- tungstenite (tungsten(IV) sulfide) in P63/mmc, No. 194, complex of nitrogen at the sulfur position and a tungsten-site vacancy, 2H polytype, at the measured lattice, charge 0, Cs symmetry: r2SCAN bond length N-S (at the defect) 1.814 Å, net spin moment 1 μB